r2SCAN gives gallium diffusion by exchange with a vacancy in tantalum mononitride (TaN) in P-6m2, no. 187 (on N's site, paired with a vacancy of N) (remark: not checked against measurements; may not be converged with the cell's size) a solute–vacancy binding energy (positive = attractive) of 0.88 eV.
r2SCAN molecular dynamics gives the recoil ejection of O from the surface of bare TiO2(110) (rutile) (kick along the outward normal to the O atom, which has 3 O-Ti bonds to the surface and lies 1.11 Å below the highest atom, 1.15 nm² cell at 0 K, one trajectory after a recoil of 11.02 eV) a PE gain (t = 4.73 fs) of 0.80 eV, a PE gain (t = 9.81 fs) of 3.08 eV, a PE gain (t = 14.77 fs) of 5.38 eV, a PE gain (t = 22.36 fs) of 7.46 eV, a PE gain (t = 31.95 fs) of 8.52 eV and a PE gain (t = 43.61 fs) of 9.08 eV.
LC-ωPBE gives a Si• dangling bond, back-bonded to O, O and Ge, near the SiO2/Ge(001) interface (1.1 Å into the amorphous SiO2 from interface 2, total charge 0, reaction: Si• + H2 → Si-H + H) (remark: one path at one site in one model; the dangling bond's spin starts on another atom; the bonds that change differ from those named; the released atom ends up bonded, not free; the same calculation in HSE06 missed its lab check) an energy of the reaction-path starting point relative to the neutral dangling bond and H2 at infinite separation of -0.25 eV, a transition-state energy relative to the isolated neutral dangling bond and gas-phase H2 of 1.05 eV and an energy of the final state with respect to the neutral dangling bond plus free H2 of -0.42 eV.
PBEsol predicts that site-exchange disorder in Sc2Al in P63/mmc, no. 194 (long-range order parameter 0.76, where 1 is ordered and 0 random) has a density of 3.12 g/cc and a (V − V_perfect)/V_perfect at equal number of lattice sites (uncertainty ≥ 0.5 pp) of 0.2 %.
HSE06 gives N on C's site next to a vacancy of C in C in Fd-3m (net spin 0 μB at charge +1 and 1 μB at charge 0) (remark: may be a broken-symmetry spin state; such values missed their lab check) a relaxation energy in charge state +1, from the equilibrium geometry of charge state 0 of 0.12 eV, a mean number of phonons emitted (Huang–Rhys factor) on relaxing in charge state +1 from the charge 0 geometry of 1.5, an effective phonon frequency ħΩ for charge state +1 in the +1/0 configuration coordinate diagram of 81 meV, a relaxation energy in charge state 0, from the equilibrium geometry of charge state +1 of 0.13 eV, a mean number of phonons emitted (Huang–Rhys factor) on relaxing in charge state 0 from the charge +1 geometry of 1.5 and an effective phonon frequency ħΩ for charge state 0 in the +1/0 configuration coordinate diagram of 84 meV.
optB88-vdW//rev-vdW-DF2 predicts that the reaction Cu(dmap)2* → Cu(dmap)* + dmap* on Al-terminated θ-CuAl2(001) precovered with 2.7 C2H5 per nm² (1.83 nm² cell, dmap: 1-dimethylamino-2-propoxide) (remark: the same calculation in rev-vdW-DF2 missed its lab check on clean surfaces' barriers; the saddle has no imaginary mode on a rigid slab; the surface itself rearranges) has a transition-state energy relative to the gas-phase reactant of -5.08 eV.
rev-vdW-DF2 predicts that the band of the antisymmetric C-H stretch of CH3 bonded to Si (6 modes per cell) at the reacting site before the step Cl* + SiMe3* → SiMe3Cl (earlier: SiMe3Cl dissociates at its bond to Cl) on bare Ir(111) (1.0 nm² cell) (remark: not checked against measurements) has an IR intensity per cell with the field normal to the surface of 26 km/mol.
HSE06 gives oxygen-vacancy–hydrogen complex near the interface of an amorphous ZrO2 film on amorphous SiO2 (1.2 Å into the amorphous ZrO2 from interface 1) (remark: one site in one model; shallow levels aren't counted; the passivant doesn't stay bonded at the defect; includes a wider rearrangement of the stack; its depth differs with its charge) an energetically favored charge state with the Fermi level at the top of the valence band of amorphous ZrO2 of 3 e and a stable charge state at the CBM of amorphous ZrO2 of 1 e.
HSE06 + one-dimensional multiphonon theory gives a pair made of a hydrogen interstitial defect and oxygen substituting for nitrogen (H_i–O_N) in beta-silicon nitride in P63/m, no. 176 (on the N site with 3 Si neighbours at a mean 1.73 Å, net spin 1 μB at charge -1 and 0 μB at charge -2, in a metastable form at charge -2) (remark: one charge is never the lowest (negative U); the pair isn't bound at some charges; such values missed their lab check badly, and real capture can be far faster) a σn (direct multiphonon, 300 K, q = -1) of 1.1e-21 cm², a σn (direct multiphonon, 150 K, q = -1) of 1.4e-24 cm², a σn (direct multiphonon, 450 K, q = -1) of 3.2e-20 cm², a nonradiative electron capture coefficient at room temperature, direct multiphonon emission, for a center initially in charge state -1 of 1.5e-14 cm³/s and an Eσ for electron capture near 300 K, initial charge state q = -1 of 0.24 eV.
r2SCAN+rVV10 predicts that a ferroelectric Pca2_1 Hf0.5Zr0.5O2(001) film sandwiched between O-terminated IrO2(100) electrodes under short-circuit conditions (8 cation planes thick, ordered alloy, rutile IrO2 strained to fit the film, abrupt single-domain model, polarization counted from cubic fluorite, with 1 O removed for each outermost cation at its top interface, polarized away from the top interface, planes counted from the interface that the polarization points away from) (remark: not checked against measurements; an electrode reconstructed) has a local density of states at the Fermi energy in cation plane 7 of 0.0026 per eV per cation and a local density of states at the Fermi energy in cation plane 8 of 0.043 per eV per cation.
r2SCAN+rVV10//rev-vdW-DF2 gives SiH3SiHSiH3 on Si-terminated TaSi2(10-12) with 11.8 preadsorbed Si atoms per nm² (1.53 nm² cell) (remark: the same calculation in rev-vdW-DF2 missed its lab check on clean surfaces) a formation energy (reference species: SiH4(g), H2(g)) of -1.20 eV.
HSE06 gives a pair made of zirconium substituting for aluminum and oxygen substituting for nitrogen (ZrAl–ON) in wurtzite aluminum nitride in P63mc, no. 186 (charge -1, spin 1/2, about Cs symmetry, nucleus: O with 3 Al at 1.78 to 1.96 Å and 1 Zr at 2.11 Å, part of the defect, 2.11 Å from the atom with the most spin) a ¹⁷O HFC principal value Aii (lowest in magnitude) of 2.53 MHz, an oxygen-17 hyperfine interaction tensor eigenvalue with the middle absolute value of 6.26 MHz, a ¹⁷O HFC principal value Aii (greatest in magnitude) of 8.80 MHz and a core-polarization contribution to the ¹⁷O isotropic hyperfine coupling constant of -0.12 MHz.
r2SCAN ΔSCF gives a pair made of chlorine substituting for tellurium and arsenic substituting for tellurium (ClTe–AsTe) in zincblende cadmium telluride (charge 0, atom: As with 4 Cd at 2.54 to 2.60 Å, part of the defect) (remark: such values missed their lab check) an As 3d core-level shift with respect to As_Te in the -1 charge state of 0.37 eV, an initial-state As 3d binding-energy shift with respect to the As_Te defect with charge -1 of 0.35 eV and a final-state component of the As 3d CLS (vs. As_Te with q = -1) of 0.02 eV.
r2SCAN predicts that an Be atom occupying an Ta site in amorphous Ta4N5 (mean over sites) (remark: not checked against measurements; a learned potential made the glass; some hops differ from the host atom's; only 1 site gave a value; sites were chosen for an easy hop of the host's atom) has an attractive interaction energy with a neighbouring Ta vacancy (negative if repulsive) of 0.23 eV.
r2SCAN on HSE06 geometries predicts that N on O's site next to a vacancy of Y in cubic Y2O3 in Ia-3 (charge +1, spin 1/2, on the Y site with 6 O at a mean 2.28 Å, about C1 symmetry, nucleus: Y with 6 O at 2.16 to 2.80 Å, 3.72 Å from the atom with the most spin) (remark: the isotropic part lacks core polarization) has an isotropic hyperfine constant a of yttrium-89 of -1.10 MHz and an Y-89 axial HFCC b (A∥ = a_iso + 2b) of -0.26 MHz.
PBEsol ΔSCF on HSE06 geometries gives a Hf atom (bonded to 7 O at 2.00 to 2.30 Å; 3.0 Å from the defect's centre; 1.1 Å into the orthorhombic HfO2 from the interface) at interstitial H (charge +1; 1.4 Å into the amorphous SiO2 from the interface) in a stack of orthorhombic HfO2(100) on amorphous SiO2 (remark: atoms' shifts narrowly missed their lab check; one small model of the interface; the frozen core made Hf's shifts 21% too large in test molecules) a Hf 4f core-level binding energy shift, referenced to the mean line inside orthorhombic HfO2 without the defect of 0.67 eV, an initial-state effect on the Hf 4f core-level shift relative to the mean Hf 4f line of defect-free orthorhombic HfO2 of 0.56 eV and a core-hole screening contribution to the Hf 4f BE shift, referenced to the average over interior sites of defect-free o-HfO2 of 0.11 eV.
DD-PBE0 on HSE06 geometries gives a pair made of lanthanum substituting for hafnium and aluminum substituting for hafnium (LaHf–AlHf) in monoclinic hafnium dioxide (charge -1, spin 1/2, about C1 symmetry, nucleus: Hf with 7 O at 2.06 to 2.21 Å, 3.06 Å from the atom with the most spin) (remark: this charge is never the stable one; the isotropic part lacks core polarization) a ¹⁷⁷Hf isotropic hyperfine parameter a_iso of -9.34 MHz and a dipolar ¹⁷⁷Hf hyperfine coupling constant T (A∥ = a_iso + 2T) of -0.43 MHz.
r2SCAN+rVV10 gives a surface Ge atom (bonded to 3 Ge, and to Cl of the adsorbate; 1.7 Å below the adsorbate-free surface's top heavy atom) beside reacted HfCl4 (split into Cl3HHfO (with OH from the slab, on O) and Cl (on Ge)) on (2×1)-reconstructed Ge(100) surface with one Ge–OH and one Ge–H per dimer, all Ge–OH on the same side of the row (coverage 0.78 per nm²) (remark: other products may be lower) a minimum bond distance r_min(Ge–Ge) of 2.44 angstrom, a longest Ge-Ge bond distance of 2.50 angstrom and a d(Ge–Cl_ads) of 2.21 angstrom.
RPBE on r2SCAN geometries predicts that sodium substituting for silicon (NaSi) in ruthenium monosilicide (RuSi) in Pm-3m, no. 221 (rich limits set by the pure elements or spontaneous vacancies, ignoring other compounds) (remark: not checked against measurements; may not be converged with the cell's size) has a Na impurity formation energy in the Ru-rich limit, referenced to bulk Na of 1.13 eV and a Na impurity formation energy in the Si-rich limit, referenced to bulk Na of 1.60 eV.
r2SCAN predicts that the recoil ejection of TiF from the surface of initially bare TiN(100), then modified (added F: 1.4 per nm²) (kick along the outward normal to the group TiF as a whole, which has 5 Ti-N bonds to the surface and whose Ti lies 1.83 Å below the highest atom, 0.71 nm² cell at 0 K) (remark: not checked against measurements) has an energy required to fully detach neutral TiF without re-optimisation of either fragment of 8.26 eV.
ωB97M-V/SMD//B3LYP-D4 gives aqueous hydrolysis of the Si-O bond joining Si(CH2CH2CF3)(CH3)2 and OSiH3 in a silylated-oxide or low-k-film cluster model, with water as the only reagent (3 further explicit waters, in pure water, an alternative to the lowest path found, direct path with no adduct) (remark: this method missed its lab check) a Gibbs energy of activation at 25 °C taken as the largest increase from the reactants or any preceding minimum of 146.6 kJ/mol.
PBEsol predicts that the band of the symmetric Hf-O stretch of O bonded to Hf and two Zr (mixed with the skeletal bend at Zr bonded to seven O; one mode per cell) at the reacting site after the step HfCl3* → HfCl2* + Cl* (earlier: HfCl4 dissociates at its bond to Cl) on adsorbate-free monoclinic ZrO2(-111) (1.3 nm² cell) (remark: the product may have lower forms) has an average interatomic distance in the bonds that stretch of 2.001 angstrom.
ωB97M-V//ωB97X-D3(BJ) gives the gas-phase dissociative ionization e⁻ + Fe(CO)4(NMe3) → Fe(CO)4⁺ + NMe3 + 2 e⁻ (remark: not checked against measurements; far from the other functionals; the double hybrid and the other functionals disagree; a ground state's spin is unsure) a thermodynamic energy threshold E_thr at 0 K of 7.98 eV.
r2SCAN with semicore states predicts that an In atom (bonded to 5 O at 2.03 to 2.17 Å) in amorphous-phase In2O3 (defect-free, quenched sample 5) (remark: such values missed their lab check, which had only other elements; a learned potential made the glass) has a QCC C_Q for In-115 of 175 MHz.
r2SCAN predicts that a pair made of titanium substituting for hafnium and carbon substituting for oxygen (TiHf–CO) in ordered Hf0.5Zr0.5O2 in Pc, no. 7 (an ordered alloy, in its lowest form at each charge) (remark: not checked against measurements) has a lowest principal value of the elastic dipole tensor for q = +2, EF = E_VBM (positive = expansive) of -5.0 eV, a P2 (principal elastic dipole components ordered P1 ≤ P2 ≤ P3, positive = expansive), q = +2, EF = E_VBM of 0.7 eV and a highest principal component of the elastic dipole tensor, P_max (charge state +2, Fermi level at the valence band maximum, positive for expansion of the host) of 5.2 eV.
r2SCAN+rVV10 predicts that polar orthorhombic (Pca21) HfO2 with Gd on 12.5% of the cation sites and compensating vacancies on 3.12% of the O sites ((001) film at +2% biaxial strain, one quasi-random Hf28Gd4O62 cell, uniform polarization reversal with the polar and spacer layers swapping roles) (remark: this method missed its lab check; real films switch at far lower fields) has an intrinsic coercive field from the maximum slope of the switching path, forward of 13.8 MV/cm and an intrinsic coercive field from the maximum slope of the switching path, backward of 4.6 MV/cm.
DD-PBE0 on r2SCAN geometries gives interstitially incorporated Ti in amorphous Si2N2O (charge 0, mean over cells' lowest sites) (remark: not checked against measurements; a learned potential made the glass; the guest binds to a flaw of the glass in some cells; the glass settled further in some cells) a solution energy relative to an isolated Ti atom of -4.59 eV.
PBEsol on HSE06 geometries gives Sn on Ga's site with added F (charge 0; 5.0 Å into the amorphous InGaZnO4 from the interface; nearest its centre are F at 1.0 Å, Sn at 1.0 Å and O at 2.0 Å) in a stack of model 2 of the amorphous SiO2/amorphous InGaZnO4 heterostructure (remark: atoms' shifts narrowly missed their lab check; one small model of the interface) an initial-state contribution to the defect-induced Zn 2p binding-energy shift of an atom 3.1 Å from the defect's center of -0.39 eV, a defect-induced O 1s XPS binding energy shift in the initial-state approximation for the one atom of the lower-valued of 2 types located 3.1 Å from the center of the defect of -0.03 eV, a change in O 1s binding energy on introducing the defect (initial-state model, single atom, higher in value of 2 kinds of site 3.1 Å from the defect centre) of 0.66 eV, an initial-state contribution to the defect-induced O 1s binding-energy shift of an atom 3.2 Å from the defect's center of 0.04 eV, an initial-state contribution to the defect-induced O 1s binding-energy shift of an atom 3.3 Å from the defect's center of -0.34 eV and an initial-state contribution to the defect-induced O 1s binding-energy shift of an atom 3.4 Å from the defect's center of 0.35 eV.
r2SCAN gives an O atom (bonded to 2 In, 1 Ga and 1 Zn; 3.98 Å from the defect) at interstitial H (charge +1; as a hydroxyl; nearest metals Zn at 2.3 Å, In at 2.4 Å, Ga at 2.6 Å, In at 2.6 Å and Ga at 2.8 Å) in amorphous In-Ga-Zn oxide (In:Ga:Zn = 1:2:1) (remark: not checked against measurements; a learned potential made the glass; without the cell's charged background, about 0.2 eV higher per unit of positive charge; with the core hole its sign may differ) an initial-state O 1s core-level binding energy shift relative to the O average in the defect-free film of 0.24 eV and a ΔEB(O 1s, initial state) with respect to the same site in the defect-free cell of 0.33 eV.
r2SCAN+rVV10 gives a free-standing GeO2(110) thin film (rutile, P42/mnm, 8 cation layers) (bare) (remark: not checked against measurements) an in-plane surface stress τ in the direction of the 2.88 Å cell vector (positive in tension) of 4.38 N/m, a surface stress σs perpendicular to the 2.88 Å cell vector (negative if compressive) of -1.73 N/m and a magnitude of the surface shear stress along the 2.88 Å cell edge of 0.00 N/m.
r2SCAN on r2SCAN+rVV10 geometries gives a surface Si atom (bonded to 4 O, and to O of the adsorbate; 1.5 Å below the adsorbate-free surface's top heavy atom) beside intact adsorbed Si(OEt)4 on dehydrated a-SiO2 surface carrying free OH groups (1.4 per nm²) alongside strained, exposed Si atoms (coverage 0.69 per nm²) (remark: one small patch, and a learned potential made the glass; the surface is metastable, as it has a lower form; at best metastable, as a reacted form is lower) a Bader charge on Si in the ground state of 3.23 e and a Bader charge on Si in the core-hole state, including the charge of the hole of 3.36 e.
rev-vdW-DF2 gives atomic H adsorbed on Si-terminated MnP-type RhSi(011) (axes b < a < c) precovered with 12.6 Si per nm² (1.58 nm² cell) (remark: this method missed its lab check on clean surfaces; the search may have missed a lower arrangement of the layer) a ΔE_form, H2(g) reference of -0.35 eV and a ΔΔE_ads vs. clean surface (positive = weaker binding) of -0.06 eV.